DFT results

Task: estimate the PET-OMat-S (machine-learned potential) result for MoCdInF6 in P312.
Answer: lowest Γ-point phonon frequency excluding acoustic modes (imaginary reported as negative) 58.22 cm⁻¹

Task: estimate the PBEsol result for the Sc-La compound Sc4La in I4/m.
Answer: v_L (polycrystal) 4.301 km s⁻¹, v_t (polycrystal) 2.289 km s⁻¹ and θ_D from elastic constants 258.5 K

Task: estimate the WC result for the lutetium scandium vanadium oxide LuScV2O8 in I-4m2.
Answer: average volume per atom 12 Å³ per atom

Task: estimate the SCAN result for AgAlSe4Si in I-4.
Answer: average volume per atom 25 Å³ per atom